{"compound": "Cu₂MgSiSe₂S₂", "space_group": "No. 42", "system": "at 600 kelvin", "method": "r2SCAN", "lattice thermal conductivity within one 100 nm grain (a) [W/(m K)]": 2.1, "lattice thermal conductivity within one 100 nm grain (b) [W/(m K)]": 1.5, "lattice thermal conductivity within one 100 nm grain (c) [W/(m K)]": 1.3}
{"compound": "Ba₃NbAs₃O", "space_group": "No. 62", "system": "at 600 kelvin", "method": "r²SCAN+rVV10", "lattice thermal conductivity within one 100 nm grain (a) [W/(m K)]": 1.2, "lattice thermal conductivity within one 100 nm grain (b) [W/(m K)]": 0.97, "lattice thermal conductivity within one 100 nm grain (c) [W/(m K)]": 0.56}